r2SCAN meta-GGA predicts that the (001) facet of LiLaGe2 [Pnma, #62] (16.2-Å-thick slab) has a near-Fermi-level density of states (DOS, window half-width ≈ 0.2 eV) of 0.228 states/eV per atom.
DFT-LDA gives Pd2Ni [C2/m, #12] a magnetization M of 0.48 Bohr magnetons per atom.
r2SCAN+D3(BJ)-ATM gives the (10-10) facet of HfZr2 [P6/mmm, #191] (8.6-Å-thick slab) a calculated energy band gap of 0.00 eV. When bulk HfZr2 (phase not stated) is measured, the band gap is 0 eV (a metal, no gap).
r2SCAN+SOC gives substitutional tin on the zirconium site (Sn_Zr) (next to 2 C and 4 N) in HfZrCN [P4mm, #99] (sublattice concentration 1/12) a near-Fermi-level density of states (DOS, window half-width ≈ 0.4 eV) of 0.225 states/eV per atom.
HSE06 hybrid DFT predicts that the (100) surface of Ti8Si [I4/mmm] (4.3 Å film) (remark: doubtful: it includes the strain energy of another functional's geometry) has a surface energy γ of 2.12 J m-2.
MS2 gives the (110) surface of rock-salt SrS [Fm-3m] (8.4 Å film) (remark: doubtful: it includes the strain energy of another functional's geometry) a surface energy γ of 0.88 J m-2.
DFT (PBEsol) predicts that the (101) facet of CoSn2 [I4/mcm, #140] (10.2-Å-thick slab) has a near-Fermi-level density of states (DOS, window half-width ≈ 0.2 eV) of 0.750 states/eV per atom.
HSE06 hybrid DFT predicts that the (100) facet of TiCo2NiSi2 [Pmn2_1, #31] (7.2-Å-thick slab) has a calculated energy band gap of 0.00 eV.
r2SCAN meta-GGA gives the (110) facet of K3NbSe2Te2 [Fmm2, #42] (12.1-Å-thick slab) an electron affinity (EA) of 3.69 eV.
WC predicts that substitutional phosphorus on the oxygen site (P_O) (6-fold site) in Sr6ZrO8 [Fm-3m, #225] (doped with 12.5% phosphorus) has a total spin magnetic moment of the cell of 1 Bohr magnetons and a maximum local spin moment of 0.458 Bohr magnetons.
r2SCAN+SOC predicts that the (100) facet of HfCuGe2 [P4/nmm, #129] (7.5-Å-thick slab) has a near-Fermi-level density of states (DOS, window half-width ≈ 0.2 eV) of 0.575 states/eV per atom.
PBEsol+DMFT gives substitutional molybdenum on the hafnium site (Mo_Hf) in CrHfAs2 [P-3m1, #164] (sublattice concentration 1/8) a largest screened d-shell local moment in the paramagnetic phase of 3.208 Bohr magnetons and a largest instantaneous d-shell moment m_inst of 3.474 Bohr magnetons.